{"compound": "FeF2", "space_group": "C2/m", "system": "(110) surface, 12.0 Å film", "method": "hybrid DFT (HSE06)", "remark": "not the ground state; doubtful: it includes the strain energy of another functional's geometry", "E_surf [J/m²]": 0.62}
{"compound": "tetragonal TiNiAg", "space_group": "I4mm", "system": "(1 1 0) facet, 13.4 Å slab", "method": "DFT-PBEsol", "E_surf [J/m²]": 1.79}
{"compound": "tetragonal Ti2Nb3N5", "space_group": "I4/mmm", "system": "(1 1 0) facet, 8.6 Å slab", "method": "BEEF-vdW", "remark": "doubtful: it includes the strain energy of another functional's geometry", "E_surf [J/m²]": 1.17}
{"compound": "tetragonal V5Al3", "space_group": "I-4m2", "system": "(1 0 0) facet, 7.4 Å slab", "method": "hybrid DFT (HSE06)", "remark": "doubtful: it includes the strain energy of another functional's geometry", "E_surf [J/m²]": 2.49}
{"compound": "Hf5TiRh4", "space_group": "P4/mmm", "system": "(101) surface, 9.6 Å film", "method": "HSEsol", "remark": "doubtful: it includes the strain energy of another functional's geometry", "E_surf [J/m²]": 2.51}
{"compound": "rhombohedral Mg2Sc2Ag3", "space_group": "R-3m", "system": "(0001) facet, 14.2 Å slab", "method": "DFT-PBEsol", "E_surf [J/m²]": 0.83}
{"compound": "trigonal RhCo2Ni", "space_group": "P3m1", "system": "(11-20) facet, 3.8 Å slab", "method": "DFT (r2SCAN)", "remark": "doubtful: it includes the strain energy of another functional's geometry", "E_surf [J/m²]": 2.41}
{"compound": "Zr2CoGa", "space_group": "P21/m", "system": "(010) surface, 11.3 Å film", "method": "r²SCAN+rVV10", "remark": "doubtful: it includes the strain energy of another functional's geometry", "E_surf [J/m²]": 2.11}
{"compound": "tetragonal Hf2MoRu", "space_group": "P4/mmm", "system": "(1 1 0) facet, 6.8 Å slab", "method": "DFT-PBEsol", "E_surf [J/m²]": 2.57}
{"compound": "orthorhombic Tl3Cd2I7", "space_group": "Pbam", "system": "(0 1 0) facet, 7.4 Å slab", "method": "DFT (LDA)", "remark": "doubtful: it includes the strain energy of another functional's geometry", "E_surf [J/m²]": 0.25}
{"compound": "tetragonal RbCuFCl2", "space_group": "I4/mcm", "system": "(1 0 0) facet, 3.6 Å slab", "method": "HSE12s", "remark": "doubtful: it includes the strain energy of another functional's geometry", "E_surf [J/m²]": 0.16}
{"compound": "orthorhombic Pd6CuAl2", "space_group": "Fmmm", "system": "(1 0 0) facet, 6.0 Å slab", "method": "DFT (r2SCAN)", "E_surf [J/m²]": 1.66}